DFT results

compound & method & dTS(C-H), breaking bond [angstrom] & H–O distance in the transition state, forming bond [angstrom] & magnitude of the TS imaginary frequency with the slab atoms held fixed [cm^-1] & q_ads(TS), net Bader charge [e] & zero-point energy correction to the forward activation energy [eV] \\
\hline
reaction RuCp2* + O* → Ru(cyclo[CCHCHCHCH])(Cp)* + OH* on Ru(10-11) & rev-vdW-DF2 & 1.44 & 1.28 & 1514 & -0.87 & -0.17 \\